{"formula": "α-quartz O2Si", "sg": "No. 154", "case": "Li–vacancy defect pair (Li(i)–V(Si))", "xc": "DFT-HSE06", "remark": "the host may rearrange around v_Si–Li_i(-1)", "charge-state transition level (-1/-2) referenced to the VBM [eV]": 4.18, "charge-state transition level (-1/-2) under the CBM [eV]": 3.60}
{"formula": "ordered Ga0.875Al0.125As", "sg": "No. 216", "case": "As vacancy (VAs), Wyckoff 16e, x = 0.88, y = 0.88, z = 0.88", "xc": "DD-RSH-CAM", "remark": "further charges may be stable", "charge-state transition level (+3/+1) referenced to the VBM [eV]": 0.16, "charge-state transition level (+3/+1) under the CBM [eV]": 1.48, "charge-state transition level (+1/-1) referenced to the VBM [eV]": 0.92, "charge-state transition level (+1/-1) under the CBM [eV]": 0.72, "charge-state transition level (-1/-3) referenced to the VBM [eV]": 1.53, "charge-state transition level (-1/-3) under the CBM [eV]": 0.11}